When the reaction N2H4* → 2 NH2* on Ru(10-15) precovered with 0.6 cymene per nm² (1.69 nm² cell, cymene: p-cymene) is calculated with optB88-vdW//rev-vdW-DF2 (remark: the same calculation in rev-vdW-DF2 missed its lab check on clean surfaces' barriers; the search may have missed a lower arrangement of the layer; any barrier to entering the layer is left out), the transition-state energy relative to the gas-phase reactant is -1.47 eV.

When the reaction CH3OH* → CH3O* + H* on Mo(321) precovered with 10.8 F per nm² (1.11 nm² cell) is calculated with RPBE//rev-vdW-DF2 (remark: any barrier to entering the layer is left out), the transition-state energy relative to the gas-phase reactant is 0.92 eV.

When the reaction Ni(dmap)2* → Ni(dmap)* + dmap* on Al/Ni-terminated NiAl(110) precovered with 1.8 CH3CH(CH2)CH3 per nm² (1.64 nm² cell, dmap: 1-dimethylamino-2-propoxide) is calculated with RPBE//rev-vdW-DF2 (remark: the path may rise further; any barrier to entering the layer is left out; only an estimate, as no saddle converged; DFT didn't follow the whole path), the transition-state energy relative to the gas-phase reactant is 0.23 eV.

When the reaction NiCp(NO)* → Ni(cyclo[CCHCHCHCH])(NO)* + H* on Ni/Si-terminated NiSi(111) precovered with 5.2 Cl per nm² (cell cross-section 1.16 nm^2) is calculated with rev-vdW-DF2 (remark: this method missed its lab check on clean surfaces' barriers; the barrier may be too high, as the path starts above the reactants' lowest state; the layer rearranges into a higher form than its reference, and a lower one may exist; the search may have missed a lower arrangement of the layer), the transition-state energy relative to the gas-phase reactant is 0.63 eV and the transition-state energy relative to that on the clean surface, both referenced to the gas phase is 1.74 eV.

When the SiH4* → SiH3* + H* step on Co/Si-terminated CoSi(100) carrying 2.6 preadsorbed acetylacetonate (acac) ligands per nm² (1.56 nm² cell, acac: acetylacetonate) is calculated with rev-vdW-DF2 (remark: this method missed its lab check on clean surfaces' barriers; the barrier may be too high, as the path starts above the reactants' lowest state; any barrier to entering the layer is left out), the transition-state energy relative to the gas-phase reactant is -0.32 eV.

We ran r2SCAN+rVV10//rev-vdW-DF2 on H abstraction from N2H4* forming NH2NH* and H* on Ir(111) functionalized with 1.9 acac per nm² (1.61 nm² cell, acac: acetylacetonate) (remark: the same calculation in rev-vdW-DF2 missed its lab check on clean surfaces' barriers; any barrier to entering the layer is left out) and found that its transition-state energy relative to the gas-phase reactant is -1.15 eV.

When the reaction Rh(C2H4)2(acac)* → Rh(CH3C(O)CHC(CH2)O)(C2H4)2* + H* on Rh(211) precovered with 1.7 acac per nm² (1.78 nm² cell, acac: acetylacetonate) is calculated with rev-vdW-DF2 (remark: this method missed its lab check on clean surfaces' barriers; any barrier to entering the layer is left out), the transition-state energy relative to the gas-phase reactant is -0.78 eV.

We ran r2SCAN+rVV10//rev-vdW-DF2 on the reaction H2* → 2 H* on Si-terminated tetragonal WSi2(112) precovered with 12.1 O per nm² (cell cross-section 1.24 nm^2) (remark: the same calculation in rev-vdW-DF2 missed its lab check on clean surfaces' barriers; the barrier may be too high, as the path starts above the reactants' lowest state; the surface itself rearranges; the layer rearranges into a higher form than its reference, and a lower one may exist; may include a further rebuilding of the surface) and found that its transition-state energy relative to the gas-phase reactant is 0.62 eV and its transition-state energy relative to that on the clean surface, both referenced to the gas phase is 0.07 eV.

When the reaction NiCp(NO)* → Ni(NO)* + (Cp)* on Ni-terminated δ-Ni2Si(100) (axes b < a < c) precovered with 2.9 N(CH3)2 per nm² (1.05 nm² cell) is calculated with optB88-vdW//rev-vdW-DF2 (remark: the same calculation in rev-vdW-DF2 missed its lab check on clean surfaces' barriers; the barrier may be too high, as the path starts above the reactants' lowest state; the layer rearranges into a higher form than its reference, and a lower one may exist; a lower path, on which other bonds change too, may exist), the transition-state energy relative to the gas-phase reactant is -0.76 eV and the transition-state energy relative to that on the clean surface, both referenced to the gas phase is 1.05 eV.

When H loss from SiHCl3* to give SiCl3* and H* on the Si-terminated (112) facet of tetragonal-phase MoSi2 already carrying 16.9 F adatoms per nm² (cell cross-section 1.24 nm^2) is calculated with optB88-vdW//rev-vdW-DF2 (remark: the same calculation in rev-vdW-DF2 missed its lab check on clean surfaces' barriers; the layer has a lower arrangement that the search missed; the surface itself rearranges; the layer rearranges into a higher form than its reference, and a lower one may exist; may include a further rebuilding of the surface; further bonds break past the saddle), the transition-state energy relative to the gas-phase reactant is 2.80 eV and the transition-state energy relative to that on the clean surface, both referenced to the gas phase is 2.76 eV.

We ran RPBE//rev-vdW-DF2 on the reaction Co(Me-amd)2* → Co(CH3NC(CH2)NCH3)(Me-amd)* + H* on Si-terminated CoSi2(111) precovered with 2.0 Me-amd per nm² (1.49 nm² cell, Me-amd: N,N'-dimethylacetamidinate) (remark: the layer rearranges into a higher form than its reference, and a lower one may exist) and found that its transition-state energy relative to the gas-phase reactant is 2.08 eV and its transition-state energy relative to that on the clean surface, both referenced to the gas phase is 2.81 eV.

We ran rev-vdW-DF2 on SiH3Cl* → SiH3* + Cl* on CsCl-type RuSi(110), Ru/Si termination, 6.2 CO per nm² precoverage (cell cross-section 0.97 nm^2) (remark: this method missed its lab check on clean surfaces' barriers) and found that its transition-state energy relative to the gas-phase reactant is -0.26 eV and its transition-state energy relative to that on the clean surface, both referenced to the gas phase is 0.63 eV.

We ran optB88-vdW//rev-vdW-DF2 on SiH3CH3(ads) → SiH2CH3(ads) + H(ads) on Si-terminated IrSi(011), axes b < a < c, at an F precoverage of 5.1 nm⁻² (cell cross-section 1.57 nm^2) (remark: the same calculation in rev-vdW-DF2 missed its lab check on clean surfaces' barriers; any barrier to entering the layer is left out) and found that its transition-state energy relative to the gas-phase reactant is -0.67 eV.

We ran optB88-vdW//rev-vdW-DF2 on bond cleavage in Al(CH3)3* yielding Al(CH3)2* and CH3* on the Al-terminated θ-CuAl2(001) facet with a pre-existing I adlayer of 6.8 atoms per nm² (cell cross-section 1.46 nm^2) (remark: the same calculation in rev-vdW-DF2 missed its lab check on clean surfaces' barriers; the surface itself rearranges; the layer rearranges into a higher form than its reference, and a lower one may exist; any barrier to entering the layer is left out; only an estimate, as no saddle converged) and found that its transition-state energy relative to the gas-phase reactant is 0.10 eV.

When SiH3N(CH3)2(ads) → SiH2N(CH3)2(ads) + H(ads) on Si-terminated PtSi(011), axes b < a < c, at an F precoverage of 5.1 nm⁻² (cell cross-section 1.58 nm^2) is calculated with r2SCAN+rVV10//rev-vdW-DF2 (remark: the same calculation in rev-vdW-DF2 missed its lab check on clean surfaces' barriers; the surface itself rearranges; the layer rearranges into a higher form than its reference, and a lower one may exist; any barrier to entering the layer is left out; DFT didn't follow the whole path), the transition-state energy relative to the gas-phase reactant is -0.36 eV.

When bond scission in SiH3N(CH3)2* to give N(CH3)2* and SiH3* on Si-terminated NbSi2(10-12) with a pre-existing I adlayer of 5.2 atoms per nm² (cell cross-section 1.53 nm^2) is calculated with rev-vdW-DF2 (remark: this method missed its lab check on clean surfaces' barriers; the layer rearranges into a higher form than its reference, and a lower one may exist; further bonds break past the saddle), the transition-state energy relative to the gas-phase reactant is 0.67 eV.